- product complex for the gas-phase ligand-exchange reaction IrH2F4 + AlH3 → IrH3F3 + AlH2F, calculated as a doublet: ωB97X-D3(BJ) r(Ir–F) of the scissile bond 3.67 angstrom, MBO of the Ir–F bond that breaks in the reaction 0.00, r(Al–H) of the scissile bond 4.10 angstrom, MBO of the Al–H bond that breaks in the reaction 0.00, Ir-H bond distance (bond that forms during the reaction) 1.59 angstrom, MBO of the Ir–H bond that forms in the reaction 0.69
- the reactant complex of the gas-phase ligand exchange IrHF5 + AlH3 → IrH2F4 + AlH2F, quartet: ωB97X-D3(BJ) r(Ir–F) of the scissile bond 2.20 angstrom, MBO of the Ir–F bond that breaks in the reaction 0.18, r(Al–H) of the scissile bond 1.67 angstrom, MBO of the Al–H bond that breaks in the reaction 0.70, Ir-H bond distance (bond that forms during the reaction) 3.97 angstrom, MBO of the Ir–H bond that forms in the reaction 0.00